First-principles data

harmonic transition-state theory on RPBE//rev-vdW-DF2 gives the decomposition of adsorbed Al(iPr-amd)(CH3)2 to adsorbed Al(CH3)2 and adsorbed N,N'-diisopropylacetamidinate on the NiAl(110) surface terminated by both aluminum and nickel (iPr-amd: N,N'-diisopropylacetamidinate) (remark: the reactant is unbound in this method, so this means little) a log10 of the forward rate coefficient in s⁻¹ at 200 °C of -0.6, a log10 of the forward rate coefficient in s⁻¹ at 300 °C of 1.3 and a log10 of the forward rate coefficient in s⁻¹ at 400 °C of 2.7.
HSE06 gives an O vacancy near the interface of SiO2 on the polar faces of 4H-SiC (in a-SiO2 2.6 Å from interface 1, the Si-face 4H-SiC(0001)/a-SiO2 interface, site bound to 2 Si) (remark: one site in one model; a metastable level; the carrier is trapped on other atoms nearby; this method missed its lab check; includes rebonding) a vertical transition level for charge +1 to 0 above the VBM of 4H-SiC of 2.14 eV, a Franck-Condon shift in the final state of the +1 → 0 charge transition of 2.00 eV and a configuration-coordinate difference ΔQ between the +1 and 0 charge states of 4.5 amu^½ Å.
r2SCAN predicts that an O vacancy (charge +1) in amorphous InGaZnO4 of low density (5.24 g/cm³) (remark: not checked against measurements; a learned potential made the glass; such forms are almost never the stable ones; some sites may ionize in a larger cell; some sites aren't minima in HSE06) has a mean overall electron spin resonance rms line width due to In, Ga and H hyperfine structure across 34 sites of 182.1 mT, a narrowest overall EPR linewidth (standard deviation) from In, Ga and H hyperfine interactions across 34 sites of 40.1 mT, a total In, Ga and H hyperfine broadening of the ESR signal (1σ), highest of 34 sites of 569.4 mT and a site-to-site variability (1σ) of the overall EPR envelope width, taken as a standard deviation, from In, Ga and H hyperfine structure (34 sites) of 158.3 mT.
r²SCAN+rVV10 gives a surface O atom (bonded to Si, and to Hf of the adsorbate; 0.3 Å below the adsorbate-free surface's top heavy atom) beside the adsorbed product of the step O-Hf(C5H5)(NMe2)2* + NH3 → O-Hf(NH2)(NMe2)2* + CpH (earlier: HfCp(NMe2)3 binds at O-H and loses NMe2 as HNMe2) on α-cristobalite SiO2(101) with 4.9 single silanols per nm² (coverage 0.61 per nm²) (remark: the product may have lower forms) a d_O-Si of 1.59 angstrom and a surface–adsorbate O–Hf bond length of 1.98 angstrom.
scalar-relativistic CCSD(T) predicts that a neutral N atom interacting with a neutral Ne atom in vacuum (b = 0 trajectory on the lowest electronic state found, as a function of relative translational energy) (remark: not checked against measurements) has a distance of closest approach at 1 eV of 1.877 angstrom, a distance of closest approach at 3 eV of 1.592 angstrom, a distance of closest approach at 10 eV of 1.120 angstrom, a distance of closest approach at 30 eV of 0.841 angstrom, a distance of closest approach at 100 eV of 0.614 angstrom and a distance of closest approach at 300 eV of 0.4365 angstrom.
one-shot HSE06 on r²SCAN+rVV10 orbitals and geometries predicts that a Pca2_1 HfO2 (011) slab in vacuum (8 cation layers) (polar axis ∥ c, surface O-to-F exchange (2 F per O) at a coverage of 1 exchanged O per 37 Å² on each face) (remark: not checked against measurements; it may have no barrier to the lower form; only metastable; the k-mesh can miss a band edge) has an ionisation energy of the positively polarised face of 7.91 eV, an E_vac − E_VBM at the negative polar surface of 9.23 eV, an electron affinity (EA) on the face with positive polarisation charge of 2.80 eV, an electron affinity (EA) on the face with negative polarisation charge of 4.12 eV and a calculated band gap Eg (counting any surface states) of 5.1 eV.
RPBE on r²SCAN geometries gives the (110) SF in WSi2 (#139) (displaced by 1/4[1-11], at an equibiaxial in-plane strain of 2% in tension) (remark: the same calculation in r2SCAN missed its lab check) a planar fault energy of 364 mJ/m².
B2GP-PLYP-D3(BJ)//ωB97X-D3(BJ) gives dissociative ionization of gas-phase Si2F6 by electron impact to give SiF3SiF2⁺ + F + 2e⁻ (parent molecule: hexafluorodisilane) (remark: not checked against measurements) a minimum energy thermochemically required for the reaction at 0 K of 14.99 eV.
DD-r²SCAN predicts that the Ge–vacancy pair in diamond (C) (energetically preferred configuration in each charge state) has a relaxation volume in charge state 0 of 5.2 Å3, a formation energy sensitivity to equibiaxial tensile strain in the (001) plane for the defect with charge 0, ∂E_form/∂ε of -272 meV/%, a strain derivative of the defect formation energy for uniaxial stress along [110] (tensile strain positive), charge state 0, minimum over defect orientations of -284 meV/% and a strain derivative of the defect formation energy for uniaxial stress along [110] (tensile strain positive), charge state 0, maximum over defect orientations of 14 meV/%.
r²SCAN-D4//ωB97X-D3(BJ) gives the electron-induced dipolar dissociation of gaseous MnH(CO)5 into H⁻ and Mn(CO)5⁺ (remark: not checked against measurements) a minimum energy thermochemically required for the reaction at 0 K of 9.98 eV.
HSE06 gives V_O near the a-Al2O3/bixbyite-In2O3(001) interface (5.2 Å into the amorphous Al2O3 from interface 1, at a site bonded to 3 Al, Fermi level at the VBM of bixbyite In2O3, against O2 molecules) (remark: one site in one model; a nearby site is lower; a lower state of another sort isn't counted; not converged with the cell's size; a lower structure may be missing; not checked against measurements) a formation energy, charge state +2 of 0.27 eV.
r²SCAN+rVV10 predicts that a surface Mo atom (bonded to 10 Mo, and to N of the adsorbate; 0.1 Å above the adsorbate-free surface's top heavy atom; one of 3 alike) beside adsorbed atomic N on adsorbate-free Mo (110) facet (surface coverage 0.89 nm⁻²) has a minimum bond distance r_min(Mo–Mo) of 2.70 angstrom, a Mo-Mo bond length (max) of 3.16 angstrom and a surface–adsorbate Mo–N bond length of 1.95 angstrom.
r2SCAN gives a Ga atom (bonded to 5 O; 3.72 Å from the defect) at an O vacancy holding one H (charge -1; as H on metal; the missing O was bonded to 2 In and 1 Ga; nearest metals Ga at 1.5 Å, In at 2.0 Å, In at 2.4 Å, Ga at 3.0 Å and Ga at 3.4 Å) in indium gallium oxide (amorphous, 1 In per 2 Ga) (remark: such values missed their lab check; a learned potential made the glass; metals trap two of the electrons, and in HSE06 such forms are almost never as stable as charge +1) a ⁷¹Ga QCC (C_Q) of 21.3 MHz and a η (EFG) of 0.25.
rev-vdW-DF2 on r²SCAN+rVV10 geometries gives the reaction Si-O + H2O → Si-OH + H-O of one molecule with one Si-O bond in organosilicate glass (SiCOH) with CH3/Si = 1 (Si22C22O33H66 model) (search over bonds of this kind, lowest result) (remark: the same calculation in r2SCAN+rVV10 missed its lab check on reaction energies; the glass is a bond-switching model) a ΔE_rxn (vs. free molecule + empty glass, negative = favourable) of -0.56 eV.
HSE06 on r²SCAN geometries gives a Zn atom (neighbours O at 1.91, 2.00, 2.06 and 2.09 Å; nearest metal Zn at 2.66 Å; 4.35 Å from the defect) at an O vacancy (charge +1; the missing O was bonded to 2 Ga and 2 Zn; nearest metals Ga at 1.7 Å, Zn at 2.0 Å, Ga at 2.5 Å, Zn at 2.7 Å and Zn at 2.9 Å) in amorphous Ga-Zn oxide (Ga:Zn = 1:1) (remark: not checked against measurements; a learned potential made the glass; the isotropic part lacks core polarization; this form is never the stable one in HSE06) a ⁶⁷Zn Fermi contact coupling constant of 8.5 MHz, a ⁶⁷Zn hyperfine principal value (smallest in magnitude) of 8.3 MHz, an intermediate-magnitude principal value of the ⁶⁷Zn hyperfine tensor of 8.3 MHz and a zinc-67 principal hyperfine parameter A of largest magnitude of 9.1 MHz.
RPBE//rev-vdW-DF2 predicts that CH3CH(CH3)CH2C(CH3)CH3 adsorbed on the Ru(10-11) surface (remark: the same calculation in rev-vdW-DF2 missed its lab check) has a formation energy referenced to gas-phase CH4 and H2 of 6.24 eV.
PBE0-D3(BJ)/SMD//B3LYP-D4 predicts that the aqueous cleavage of the Sn-O bond of Sn(OH)3-OSn(OH)2CH3 (a cluster model of a tin-oxo resist) by HF2⁻ (plus 3 explicit H2O, etchant conc. 1 M, route beginning with attachment of the incoming group to the metal) (remark: this method missed its lab check; the change with temperature is unreliable; another path, with a much lower barrier, may be taken instead; the metal has fewer neighbors than in many solids, so may react far more easily than its film; the metal may hold too few waters; ωB97M-V's barriers on metals are below measured ones; forms with a further bridge, which can be much lower, were left out) has a log10 k (Eyring, per bond, k in s⁻¹, 80 °C, 1 M etchant) of 7.5.
transition-state theory on ωB97M-V//PBE0-D3(BJ) gives the gas-phase reaction Ga(OEt)3 + H2O → Ga(OH)(OEt)2 + EtOH (remark: not checked against measurements; the saddle lies below the separated products; the reactants first form a complex; the barrier from the reactants' complex may be much higher) a log10(k_obs/s⁻¹) under pseudo-first-order conditions, 100 Pa co-reactant, 200 °C of 6.0, a log10(k_obs/s⁻¹) under pseudo-first-order conditions, 100 Pa co-reactant, 300 °C of 5.4 and a log10(k_obs/s⁻¹) under pseudo-first-order conditions, 100 Pa co-reactant, 400 °C of 5.0.
r2SCAN predicts that a-InGaZnO (In:Ga:Zn = 1:3:6) with one O atom replaced by F (O site originally coordinated by Ga (1.87 Å) and three Zn (1.97, 2.05, 2.05 Å), EF at the CBM, referenced to ½F2 and ½O2) (remark: a learned potential made the glass; not checked against measurements; one site in one model; in a larger cell the conduction band may take its electrons; the ion has left its site, so it's more like an interstitial near a neutral vacancy; includes a lasting rearrangement of the glass) has a formation energy of the defect in the -1 charge state of 1.01 eV.
DD-RSH-CAM predicts that interstitial B in wurtzite ZnO (P63mc) (remark: this charge state isn't settled) has a shortest B–O bond length, q = +3 of 1.37 angstrom and a shortest B–O bond length, q = +1 of 1.35 angstrom.
ωB97M-V/SMD//B3LYP-D4 predicts that the aqueous cleavage of the Si-N bond of Si(NH2)2F-NHSiH3 (a cluster model of silicon nitride) by acetic acid (3 additional explicit water molecules, 1 M etchant, associative mechanism) (remark: this method missed its lab check) has a ΔEel(separated reactants → reactant complex) of -40.1 kJ mol⁻¹, an Eel(TS1, Si-O formation) − Eel(separated reactants) of -34.3 kJ mol⁻¹, an Eel(INT1, adduct) − Eel(separated reactants) of -69.0 kJ mol⁻¹, an electronic energy of TS2 (H transfer) relative to the separated reactants of -66.0 kJ mol⁻¹, an electronic energy change on forming the second intermediate (an adduct) from the isolated reactants of -101.8 kJ mol⁻¹ and an electronic energy change from the separate reactants to transition state 3 (2 hydrogen transfers) of -82.4 kJ mol⁻¹.
scalar-relativistic r²SCAN gives a neutral Al atom interacting with a neutral Xe atom in vacuum (lowest-energy electronic state found) an energy gap between the two lowest electronic configurations found at 1.2 Å of 0.56 eV, an energy gap between the two lowest electronic configurations found at 1.3 Å of 0.77 eV, an energy gap between the two lowest electronic configurations found at 1.4 Å of 0.91 eV, an energy gap between the two lowest electronic configurations found at 1.5 Å of 0.98 eV, an energy gap between the two lowest electronic configurations found at 3 Å of 0.84 eV and an energy gap between the two lowest electronic configurations found at 3.25 Å of 0.55 eV.
r²SCAN+rVV10//rev-vdW-DF2 predicts that the reaction SiCH3* → CH3* + Si* on Si-terminated PtSi(011) (axes b < a < c) (remark: not checked against measurements) has a reaction energy at infinite separation of the adsorbed species of -0.52 eV.
B2GP-PLYP-D3(BJ)//ωB97X-D3(BJ) gives the gas-phase dissociative ionization e⁻ + GeMeCl3 → GeCl3 + CH3⁺ + 2 e⁻ (remark: not checked against measurements) a minimum energy thermochemically required for the reaction at 0 K of 13.11 eV.
ωB97X-D3(BJ) gives the protolytic ligand substitution of AlF3(g) with CH3CH(CH3)OH(g) that produces Al(CH3CH(CH3)O)F2(g) and releases HF(g) a reaction entropy ΔSr (298 K, 1 bar) of -20.8 J/(mol K) and a zero-point energy correction to the reaction enthalpy of -6.2 kJ mol⁻¹.
HISS predicts that missing oxygen atom in amorphous In-Zn oxide with an In-to-Zn atomic ratio of 2:1 (model 1 (168 atoms/cell)) (remark: a learned potential made the glass; not checked against measurements) has a trap depth below EC of the (+2/0) level, with the energetically preferred site taken for each charge of -0.11 eV.
ωB97M-V/SMD//B3LYP-D4 predicts that the first intermediate in the aqueous cleavage of the Si-O bond of Si(OH)-O at a corner of the cage Si4O6, whose other corners bear H (a cluster model of SiO2) by water (3 further explicit waters, in pure water, associative path; at this point: adduct) has a Si(central)–O(leaving) Wiberg index of 0.64, an IAO-derived charge of the silicon center of 1.87 e and an IAO-derived partial atomic charge on the O being displaced of -1.02 e.
r²SCAN + a Boltzmann size-effect model gives S phase (MgCuAl2) (J ⟂ [1-10] within the (111) surface plane, single crystal, Fuchs-Sondheimer-type diffuse surfaces with p = 0) (remark: not checked against measurements; its bulk resistivity comes from a calculation that missed its lab check) a resistivity of a 5 nm wide square wire at 295 K of 27.1 μΩ-cm, a resistivity of a 10 nm wide square wire at 295 K of 16.2 μΩ-cm and a resistivity of a 20 nm wide square wire at 295 K of 10.7 μΩ-cm.
ωB97M-V//ωB97X-D3(BJ) gives the gas-phase dissociation Ti(MeCp)F3⁺ → Ti(MeCp)F2 + F⁺ (remark: not checked against measurements) a D(0 K) of 13.63 eV.
PBEsol gives LiNi2P2 (I4/mmm) (r2SCAN structure) a specific Sharvin conductance, (001) plane of 0.630 ×10¹⁵ S/m², a specific Sharvin conductance, (100) plane of 0.688 ×10¹⁵ S/m², a specific Sharvin conductance, (110) plane of 0.677 ×10¹⁵ S/m², a specific Sharvin conductance, (101) plane of 0.680 ×10¹⁵ S/m² and a specific Sharvin conductance, (111) plane of 0.671 ×10¹⁵ S/m².
r2SCAN gives the recoil ejection of SiHF from the surface of Si(100)-(2×1):H surface (initially one H per dimer atom) with HF added at a coverage of 0.8 nm⁻² (center-of-mass impulse on SiHF along the outward normal, with its Si atom 1.34 Å below the highest atom and 2 Si-Si bonds to the substrate, cell area 1.18 nm², T = 0 K) (remark: this method missed its lab check on differences between elements' cohesive energies) an unrelaxed removal energy of neutral SiHF (all atoms fixed) of 4.46 eV.
r²SCAN+rVV10 predicts that a single Ir adatom at a B step (with a triangular microfacet), with Cu in every second site of its edge, of Ir(111) (remark: this method missed its lab check on barriers; the adatom is metastable, as it's lower once it enters or rearranges the surface; the added element's arrangement is assumed) has a terrace migration energy for hopping, upper terrace of 0.438 eV, an edge-diffusion activation barrier at the lower step edge (hop mechanism) of 0.699 eV, an Ea for step descent by hopping (initial state at the upper step edge) of 1.310 eV, a ΔEES for the hopping mechanism, ETS(descent) − ETS(terrace) of 0.611 eV, a descent saddle-point energy for the exchange mechanism, relative to the upper-edge adsorption site of 0.526 eV and an ESB for descent by exchange (descent transition state relative to terrace transition state) of -0.174 eV.